{"formula": "MgFeSiO4", "sg": "Imma, #74", "xc": "DFT (r2SCAN)", "crystallographic density Dx [g cm⁻³]": 4.23, "energy relative to the most stable decomposition products [meV/atom]": 79, "cohesive energy of the solid [eV per atom]": 5.72}
{"formula": "LaAuSn", "sg": "P63mc, #186", "xc": "DFT (r2SCAN)", "crystallographic density Dx [g cm⁻³]": 9.54, "cohesive energy of the solid [eV per atom]": 4.49, "density of states at the Fermi energy [per eV per atom]": 0.11}